DFT results

Sc₂Zn₃Al₃ (Amm2) / r²SCAN / Zn–Al nearest-neighbor distance 2.75 angstrom / Sc–Zn nearest-neighbor distance 2.85 angstrom / Sc–Al nearest-neighbor distance 2.86 angstrom
Cu₁₂GeSi₃ (P4/mmm) / r²SCAN / hyperbolic bandwidth 0.00 eV / avg. Im ε_inter for λ from 800 to 2500 nm 23
InTeI (P2₁/c) / HSE06 / theoretical VBM–CBM gap 2.41 eV
Ta₄AlC₂P (P-6m2) / r²SCAN / mean Bader basin volume V_Bader of Ta 13.6 Å^3 / mean Bader basin volume V_Bader of Al 17.4 Å^3 / mean Bader basin volume V_Bader of C 11.3 Å^3 / mean Bader basin volume V_Bader of P 17.4 Å^3
LaAcCuS₄ (P2₁/m) / r²SCAN / mean Bader basin volume V_Bader of La 20.5 Å^3 / mean Bader basin volume V_Bader of Cu 12.4 Å^3 / mean Bader basin volume V_Bader of Ac 23.6 Å^3 / mean Bader basin volume V_Bader of S 26.2 Å^3
SrAu₂BiSb (P2₁/m) / r²SCAN+rVV10 / magnitude of e²qQ/h at the Bi site 415 MHz / highest zero-field quadrupole resonance frequency of the Bi nuclei 68.8 MHz / antimony electric field gradient (Vzz) -6.70 ×10²¹ V/m² / Sb quadrupolar asymmetry parameter ηQ 0.58 / magnitude of e²qQ/h at the Sb site 88.0 MHz / highest zero-field quadrupole resonance frequency of the Sb nuclei 24.9 MHz
LaZnNiFeO6 (Cm) / r²SCAN+U / mean Bader basin volume V_Bader of La 16.5 Å^3 / mean Bader basin volume V_Bader of Zn 9.8 Å^3 / mean Bader basin volume V_Bader of Ni 7.8 Å^3 / mean Bader basin volume V_Bader of Fe 6.5 Å^3 / mean Bader basin volume V_Bader of O 11.0 Å^3
Pd6Sn2As (P-62m) / r²SCAN / lightness (L*) 82 / CIELAB a* -2 / b* value 7 / chroma in the CIE L*a*b* colour space 8